First-principles data

diamond-cubic germanium (Fd-3m) | r²SCAN | ω_TO(Γ) 297 1/cm | LO phonon frequency at Γ 297 1/cm [observed: zone-centre TO phonon = 37.3 meV, zone-centre LO phonon = 301 cm⁻¹ (300 K)]
tantalum trichloride (TaCl3) (C2/m) | optB88-vdW | a-axis lattice constant 6.175 Å | unit-cell parameter b 9.866 Å | unit-cell edge length c 6.368 Å | β 106.50 °
V2AlC MAX phase (P63/mmc) | vdW-DF3-opt2 | elastic constant C33 330 GPa | elastic constant C44 153 GPa | elastic constant C66 135 GPa
perovskite potassium nickel trifluoride (Pm-3m) | revTPSS | enthalpy of formation -2.2 eV/atom